r²SCAN+rVV10 predicts that CdLi2GeS4 (space group Pmn21) has a net magnetic moment μ of 0.00 Bohr magnetons per atom.
r²SCAN+D4 gives HgF2 (space group P4/nmm) a density of 9.89 g/cm³.
DFT-PBE gives WSn3O6 (space group R3) a net magnetic moment μ of 0.00 Bohr magnetons per atom.
linear response in r²SCAN gives RhCa2H6 (space group Fm-3m) a λ of 0.26.
DFT-r2SCAN gives cubic perovskite CdCsF3 (remark: without LO-TO splitting) a highest optical phonon frequency at Γ of 374 cm^-1.
DFT-r2SCAN predicts that Sn6Cu8Li15 (space group P-3) has a net magnetic moment μ of 0.00 Bohr magnetons per atom.
DFT-PBEsol predicts that MnMoW2B4 (space group Pmm2) has an average current spin polarisation with electron–phonon scattering alone of -10 %, a largest phonon-limited transport spin polarisation along any direction of 36 %, an absolute value of the average spin polarisation of the phonon-limited current of 10 % and a minimum eigenvalue of the electron-phonon resistivity tensor ρ_e-ph at room temperature of 13.31 μΩ-cm.
r²SCAN+D4 predicts that CdSO4 (space group Cmcm) has a formation enthalpy of -1.57 eV per atom. Measurements on CdSO4 (Pmn21) find a formation enthalpy of -935 kJ/mol, or -1.62 eV/atom (298 K).
DFT-r2SCAN gives ZnLa2BaO5 (space group I4/mcm) (remark: without LO-TO splitting) a highest optical phonon frequency at Γ of 622 cm^-1.
r²SCAN+rVV10 predicts that Tl5Y3 (space group Cmcm) has a formation enthalpy of -0.45 eV per atom.
r²SCAN+rVV10 predicts that CuNa2CsO2 (space group I4/mmm) has a formation enthalpy of -1.25 eV per atom.
r²SCAN+rVV10 gives PdCa3O4 (space group Cmmm) a density of 4.50 g/cm³, an E_hull (compound itself excluded from the hull) of 77 meV atom⁻¹ and an E_coh per atom of 5.38 eV per atom.
r²SCAN, for the best-conducting or the mean polarisation predicts that In3Ca4Ge4 (space group C2/m) has a lowest plasmon excitation energy (polarization-averaged or polarized along the best-conducting direction) of 12.84 eV.
DFT-PBE gives SrBa2Si6 (space group P-3m1) a formation enthalpy of -0.36 eV per atom.
DFT-r2SCAN gives RhRuSb2 (space group P21/c) a net magnetic moment μ of 0.00 Bohr magnetons per atom.
DFT-r2SCAN predicts that beta-WB has a net magnetic moment μ of 0.00 Bohr magnetons per atom.
rev-vdW-DF2 gives rucklidgeite (Bi2PbTe4) a cell volume per atom of 34.5 Å³ per atom.
DFT-r2SCAN gives VSb (space group I41md) (ISPIN = 1) a formation enthalpy of 0.03 eV per atom.
r²SCAN+rVV10 gives BiLaO2Te (space group Cmcm) a total (electronic + ionic) dielectric constant of 34.6.
PBEsol, for the best-conducting or the mean polarisation gives Li3Ge (space group Fm-3m) (wavelength: 633, thickness: 10) a lowest plasmon excitation energy (polarization-averaged or polarized along the best-conducting direction) of 2.17 eV.
r²SCAN+rVV10 predicts that Bi13Ni4I6 (space group P2/m) has a formation enthalpy of -0.16 eV per atom.
DFT-HSE06 predicts that alpha-Na3SbS4 has a computed minimum direct band gap of 3.10 eV.
DFT-r2SCAN predicts that Pa2BiO2 (space group I4/mmm) has a formation enthalpy of -2.46 eV per atom.
DFT-r2SCAN predicts that CaSiF6 (space group R-3) has a density of 2.78 g/cm³ and an E_hull (compound itself excluded from the hull) of -68 meV atom⁻¹. When CaSiF6 (phase not stated) is measured, the density is 2.66 g/cm³ (291 K).